Computed values

crystal, symmetry, method, formation energy [eV/atom]
Ag2CuAsS4, I-4, HSE06, -0.2
LiRuP, P4/nmm, PBEsol, -0.7